[HSE06] Nb4CrSi3 in I4/mcm, (101) surface, 10.9 Å film: calculated band gap = 0.00 eV
[MACE-MPA-0 (machine-learned potential)] HgTe in P3₂21, point defect Mg_{Hg}, 1/12 substitution: substitutional energy = -1.19 eV